Computed values

When R-Nb2O5 (C2/m) is calculated with HSE06 hybrid DFT, the formation energy is -2.75 eV/atom. As measured, Nb2O5 (phase not stated) has a formation enthalpy of -1940 kJ/mol (298 K).